{"formula": "normal spinel MgAl2O4", "xc": "DSH", "calculated smallest direct gap [eV]": 9.046}